Computed values

Crystal  Symmetry  Case  Method  Remark  Result  lab value
SrHfO3  Cmcm  -1.5% biaxial strain in the (001) plane  r²SCAN  -  total energy per atom referenced to zero strain 5.928 meV/atom; mean in-plane stress σ_∥ (positive = tensile) -4.797 GPa  -
InGaPSb  R3m  +2.4% uniaxial strain along [0001]  r²SCAN  -  lattice constant a 4.231 Å; c 42.97 Å; mass per unit volume 5.044 g/cm3; ⟨d_NN⟩ 2.591 Å; shortest Ga–neighbor distance in the first coordination shell 2.540 Å; maximum first-shell bond length around gallium 2.705 Å  -
Hf₃SnO₈  I-42m  ε_biax = +3.6% in the (001) plane  GGA-PBEsol  -  V/N 11.7 Å³ per atom  -
CuGa₇  Fm-3m  in the AgGa₇ lattice  GGA-PBEsol  without LO-TO splitting  highest Γ-point phonon frequency 161 cm⁻¹  -
Sc₂Au₂CuZnAl₂  P-4m2  -  LDA  doubtful: it includes the strain energy of another functional's geometry  E_form -0.60 eV atom⁻¹  -
silica  C2  -  HSE06+BSE  -  E_B of the lowest-lying direct exciton 1.331 eV; n_BSE(589 nm) 1.536  SiO2 (quartz, P3121): refractive index 1.553 (at 589.3 nm, 293 K); SiO2 (α-quartz, P3121): exciton binding energy 0.6 eV (single crystal, approximate, absorption edge minus first exciton peak)
Cd₃WN₄  I-42m  -  PET-OMAD-S (machine-learned potential)  -  lowest optical-branch frequency at the BZ center (negative for an imaginary mode) 85.13 cm⁻¹; direction-averaged lattice contribution to the thermal conductivity at 300 K 13.00 W m⁻¹ K⁻¹; phonon thermal conductivity perpendicular to the c-axis at 300 K 13.38 W m⁻¹ K⁻¹; lattice thermal conductivity in the c direction at 300 K 12.24 W m⁻¹ K⁻¹; average κ_L at 300 K (isotopically pure) 13.31 W m⁻¹ K⁻¹  -
TlTaF₆  R-3  -  r²SCAN  without LO-TO splitting  highest Γ-point phonon frequency 690 cm⁻¹  -